First-principles data

| crystal | system | functional | remark | electromechanical coupling kt² [%] |
|---|---|---|---|---|
| wurtzite ZnO with Ge on 2.08% of the cation sites and compensating vacancies on 2.08% of the cation sites | stress-free, one quasi-random Zn46GeO48 cell | r²SCAN+rVV10 | not checked against measurements | 8.6 |
| wurtzite ZnO with 25% Cd on the cation sublattice | (0001) film at -3% biaxial strain, one quasi-random Zn36Cd12O48 cell | r²SCAN+rVV10 | not checked against measurements | 5.0 |
| wurtzite Zn0.67Mg0.33O with 16.7% Ca on the cation sublattice | stress-free, one quasi-random Zn24Mg16Ca8O48 cell | r²SCAN+rVV10 | not checked against measurements | 24.3 |
| wurtzite ZnO with 50% Ca on the cation sublattice | stress-free, one quasi-random Zn24Ca24O48 cell | PBEsol | not checked against measurements | 36.3 |
| wurtzite GaN with Mg on 37.5% of the cation sites and Mo on 12.5% of the cation sites | stress-free, one quasi-random Ga24Mg18Mo6N48 cell | HSE06 | not checked against measurements | 5.0 |
| wurtzite-type GaN with strontium substituted on 8.33% and hafnium on 8.33% of the cation sites | stress-free, one quasi-random Ga40Sr4Hf4N48 cell | PBEsol | not checked against measurements | 2.4 |